Calculated properties

- HfZr2S6 (P-3m1), neutral Zr_Hf defect, 36-atom cell, μi = μi(pure element): TPSS (remark: doubtful: it includes the strain energy of another functional's geometry) energy of formation -0.18 eV